| formula | symmetry | case | functional | remark | result | lab value |
|---|---|---|---|---|---|---|
| Ag3F6Sr | Cmmm | - | DFT (r2SCAN) | - | formation energy from the elements -2.09 eV per atom | - |
| As2Ba2Ca2O | I4/mmm | (001) slab | r²SCAN+rVV10 | - | IP 2.44 eV | - |
| ordered CuAlTe1.5Se0.5 | C2 | - | hybrid DFT (HSE06) | - | calculated minimum direct band gap 2.05 eV | - |
| Zr2Co17 | R-3m | - | DFT (r2SCAN) | - | B_0 190 GPa | - |
| Sn4S5 | C2/m | - | DFT (r2SCAN) | - | calculated density 4.47 g/cc; energy above the lowest-energy combination of other phases 31 meV atom⁻¹; crystal binding energy relative to isolated atoms 3.55 eV per atom | - |
| N2SrZr | R-3m | - | DFT (r2SCAN) | - | calculated density 5.89 g/cc; energy above the lowest-energy combination of other phases -85 meV atom⁻¹; crystal binding energy relative to isolated atoms 5.83 eV per atom | - |
| ε-FeSi | P213 | - | the RPA on formation and cohesion (on r²SCAN's orbitals) | - | RPA cohesive energy 4.63 eV per atom; RPA formation energy -0.293 eV per atom | formation enthalpy -78.5 kJ/mol (298 K) |
| O3-NaO2Sc | R-3m | - | r²SCAN+rVV10 | - | magnetic moment per atom 0.00 μ_B/atom | - |
| FeIr3Y2 | P6_3/mmc | - | DFT (r2SCAN) | - | formation energy from the elements -0.74 eV per atom | - |
| K2P2S6 | Immm | - | r²SCAN+rVV10 | - | B_0 17 GPa | - |
| wurtzite-derived Mg2SbN3 | Cmc21 | - | DFT (r2SCAN) | - | shear elastic modulus 64.7 GPa; Young modulus 165 GPa | - |
| rock-salt NaCl | Fm-3m | (100) surface | DFT (r2SCAN) | - | IP 7.01 eV | NaCl (Fm-3m): ionisation energy 9 eV |
| wurtzite-stannite CdCu2S4Si | - | - | r²SCAN+rVV10 | - | shear elastic modulus 30 GPa; Young modulus 81 GPa | - |
| H4Li3Pd2 | I4/mmm | - | DFT (r2SCAN) | - | formation energy from the elements -0.36 eV per atom | - |
| Mn2ZnN | Cmcm | - | DFT (r2SCAN) | - | volume 11.7 A^3/atom | - |
| delafossite AgFeO2 | R-3m | - | r²SCAN+U | - | magnetic moment per atom 0.00 μ_B/atom | - |
| CoSeO4·5H2O | P-1 | - | derived from the RPA on the spins' coupling (on r²SCAN+U's orbitals) | too small to rank the orders | RPA stabilization energy of the lowest antiferro- or ferrimagnetic order over FM 0.1 meV per magnetic atom | - |
| GeSi2Sr2Zn | P6_3/mmc | - | DFT (r2SCAN) | - | formation energy from the elements -0.50 eV per atom | - |
| GaO6Sm3 | Cmc2_1 | - | DFT (r2SCAN) | - | calculated density 7.19 g/cc; energy above the lowest-energy combination of other phases -17 meV atom⁻¹ | - |
| Co4Ga3Ge | R3 | - | DFT (r2SCAN) | - | formation energy from the elements -0.12 eV per atom | - |
| Mg2PN3 | Cmc21 | - | DFT (r2SCAN) | - | shear elastic modulus 94 GPa; Young modulus 237 GPa | - |
| Li3PaSe4 | P2/c | (100) slab | DFT (r2SCAN) | - | surface formation energy 0.35 J/m² | - |
| Ta2Si | I4/mcm | (332) surface | DFT (r2SCAN) | - | work function Φ 4.31 eV | - |
| B2Ca3Pd7 | R-3m | - | DFT (r2SCAN) | - | volume 16.6 A^3/atom | - |
| tetragonal Mn2RhSn | I-4m2 | - | DFT (r2SCAN) | - | calculated density 8.77 g/cc; energy above the lowest-energy combination of other phases -18 meV atom⁻¹; crystal binding energy relative to isolated atoms 4.14 eV per atom; density of states at the Fermi energy 0.41 per eV per atom | - |
| H6Na2Pt | Fm-3m | - | AFQMC on cohesion (against r²SCAN) | - | ΔE_coh (AFQMC − DFT) 0.03 eV per atom | - |
| Nd2Co2Ga | Immm | - | DFT (r2SCAN) | - | shear elastic modulus 25 GPa; Young modulus 67 GPa | - |
| S2Ta3 | I4/mmm | u: 2.9, j: 0.48, double counting: fixed, bands: pbesol, kelvin: 600 | PBEsol+DMFT at 600 K with U = 2.9 eV, J = 0.48 eV and a fixed double counting, paramagnetic | - | DMFT bandgap E_g in the PM phase 0.0 eV; DMFT mass enhancement 1.08; Sommerfeld constant per formula unit calculated within DMFT 4.9 mJ/(mol K²); largest long-lived local moment of the paramagnet along a single axis from dynamical mean-field theory 0.05 Bohr magnetons; largest equal-time local moment ⟨m_z²⟩^(1/2) from dynamical mean-field theory (DMFT) 1.66 Bohr magnetons | - |
| AgZnInTe3 | Cm | - | DFT (r2SCAN) | - | formation energy from the elements -0.42 eV per atom | - |
| O8SrV4 | C2/m | - | hybrid DFT (HSE06) | - | formation energy from the elements -2.75 eV per atom | - |
| tetragonal CuO4Rh2 | - | - | DFT (r2SCAN) | - | B_0 176 GPa | - |
| FeGeSc | P-62m | - | DFT (r2SCAN) | - | calculated density 5.87 g/cc; energy above the lowest-energy combination of other phases 23 meV atom⁻¹; crystal binding energy relative to isolated atoms 4.76 eV per atom; density of states at the Fermi energy 0.24 per eV per atom | - |